Simulation summary

With DFT (PBEsol), we obtain for fluorite-type PtGa2 (space group Fm-3m) (on the lattice of PtAl2) a density of states within about 0.2 eV of the Fermi level of 0.375 states/eV per atom and a mean Fermi velocity of 10.71 10⁵ m/s.

With DFT (PBEsol), we obtain for TiNbC₂ (space group P4/mmm) a density of states within about 0.2 eV of the Fermi level of 0.317 states/eV per atom and a mean Fermi velocity of 6.282 10⁵ m/s.

With DFT (LDA), we obtain for rocksalt InSe (space group Fm3̄m) a density of states within about 0.2 eV of the Fermi level of 0.490 states/eV per atom and a mean Fermi velocity of 8.649 10⁵ m/s.

With DFT (PBE), we obtain for CoNbO₄ (space group Cmmm) a density of states within about 0.2 eV of the Fermi level of 0.346 states/eV per atom.

With PBE+D3(BJ), we obtain for InGa3N3Sb (space group Pmm2) a density of states within about 0.2 eV of the Fermi level of 0.136 states/eV per atom.

Calculations on YHF (space group F-43m) (at 8 GPa) with optB86b-vdW yield a density of states within about 0.2 eV of the Fermi level of 0.383 states/eV per atom and a mean Fermi velocity of 4.617 10⁵ m/s.

Calculations on YTe (space group P-6m2) (+0.75% biaxial strain in the (0001) plane) with SCAN yield a density of states within about 0.2 eV of the Fermi level of 1.309 states/eV per atom, a mean Fermi velocity of 2.801 10⁵ m/s, an energy relative to the unstrained cell of 0.914 meV/atom and a mean in-plane stress, positive in tension of 0.815 GPa.

With DFT (r2SCAN), we obtain for NiFe2Co (space group I4/mmm) a density of states within about 0.2 eV of the Fermi level of 0.924 states/eV per atom, a mean Fermi velocity of 3.219 10⁵ m/s, a spin polarisation near the Fermi level of -71.94 % and a largest spin moment on one atom of 2.832 μB.

Calculations on RuCoSnAl (space group P4mm) (-2% biaxial strain in the (001) plane) with DFT (r2SCAN) yield a density of states within about 0.2 eV of the Fermi level of 0.332 states/eV per atom, a spin polarisation near the Fermi level of 28.44 % and a largest spin moment on one atom of 0.868 μB.

With revTPSS, we obtain for BaPbCu₂O₄ (space group Amm2) a density of states within about 0.2 eV of the Fermi level of 0.186 states/eV per atom.

With DFT (PBE), we obtain for TaWTiN3 (space group Cm) (-0.5% uniaxial strain along [010]) (remark: doubtful) a density of states within about 0.2 eV of the Fermi level of 0.090 states/eV per atom.

With DFT (PBEsol), we obtain for TiAl (space group R3̄m) a density of states within about 0.2 eV of the Fermi level of 1.092 states/eV per atom.

With DFT (PBE), we obtain for ZrTaWSi₆ (space group P2) (under uniaxial strain of +0.75% in the [010] direction) a density of states within about 0.2 eV of the Fermi level of 0.305 states/eV per atom.

With DFT (LDA), we obtain for CoNi3GeSi3 (space group Pm) a density of states within about 0.2 eV of the Fermi level of 0.267 states/eV per atom.

Calculations on GaGe (space group P6₃/mmc) with DFT (PBE) yield a density of states within about 0.2 eV of the Fermi level of 0.456 states/eV per atom and a mean Fermi velocity of 11.13 10⁵ m/s.

Calculations on La2TiMnO6 (space group Fm-3m) with DFT (PBEsol) yield a density of states within about 0.2 eV of the Fermi level of 0.285 states/eV per atom, a spin polarisation near the Fermi level of -94.55 % and a largest spin moment on one atom of 1.129 μB.

With WC, we obtain for D022 TaAl₃ a density of states within about 0.2 eV of the Fermi level of 0.165 states/eV per atom and a mean Fermi velocity of 3.448 10⁵ m/s.

Calculations on L11 CuNi (space group R3̄m) with DFT (PBEsol) (remark: doubtful) yield a density of states within about 0.2 eV of the Fermi level of 0.835 states/eV per atom and a spin polarisation near the Fermi level of -14.21 %.

Calculations on body-centered cubic Ga (space group Im3̄m) with PBE+D3 yield a density of states within about 0.2 eV of the Fermi level of 0.407 states/eV per atom and an energy relative to the Cmce structure of 30.87 meV/atom.

With DFT (r2SCAN), we obtain for In₂O (space group Pn3̄m) a density of states within about 0.2 eV of the Fermi level of 0.422 states/eV per atom.

With DFT (r2SCAN), we obtain for MnP-type FeP (space group Pnma) (remark: doubtful) a density of states within about 0.2 eV of the Fermi level of 0.102 states/eV per atom.

Calculations on LiCu₆Cd (space group P4/mmm) with AM05 (remark: doubtful: it relaxed to a cell whose proportions differ from the given one's by over 8%) yield a density of states within about 0.2 eV of the Fermi level of 0.277 states/eV per atom.

With optB88-vdW, we obtain for alpha-ZrSi (space group Pnma) (-0.75% biaxial strain in the (010) plane) a density of states within about 0.2 eV of the Fermi level of 0.262 states/eV per atom.

Calculations on ordered Zr₀.₅Ti₀.₅N (space group P4/mmm) with DFT (LDA) yield a density of states within about 0.2 eV of the Fermi level of 0.405 states/eV per atom and a mean Fermi velocity of 7.495 10⁵ m/s.